Simulation summary

ScPd3 (110)/InSb (110) by r2SCAN+rVV10 with HSE06 band edges (remark: this method failed a lab check: a barrier's change between two metals on one substrate) → EF − Ev at the interface 0.13 eV
cubic Mg6PdO8 (magnesium palladium oxide) in Fm-3m, cubic, holes in the valence band by HSE06 with spin–orbit coupling (remark: The holes are so heavy that they may hop rather than move in bands, which the calculation assumes) → 600 K Seebeck coefficient when doped to 1e+18 carriers per cubic centimeter 905 μV K⁻¹, 600 K Seebeck coefficient when doped to 1e+19 carriers per cubic centimeter 707 μV K⁻¹, 600 K Seebeck coefficient when doped to 1e+20 carriers per cubic centimeter 509 μV K⁻¹, 600 K Seebeck coefficient when doped to 1e+21 carriers per cubic centimeter 314 μV K⁻¹